formula & symmetry & method & theoretical Eg (direct) [eV] \\
\hline
Hf2ZrTiS8 & P2/m & HSE06 & 1.283 \\